DFT results

r2SCAN on r2SCAN+rVV10 geometries run on SiO2(101) (α-cristobalite, single SiOH: 4.9 nm⁻²), C atom (bonded to H, 2 C and Mg; one of 7 alike) of intact adsorbed MgCp2, coverage 0.61 per nm² (remark: partly dissociated, with a bond stretched by over 18%) finished: Bader atomic charge q(C) in the electronic ground state = -0.23 e, Bader charge of C with the core hole (hole charge included) = -1.30 e, gain in QTAIM electron population of the adsorbate due to the core hole (exaggerates the charge transfer) = 0.06, spread of initial-state C 1s binding-energy shifts over like sites (maximum minus minimum) = 0.28 eV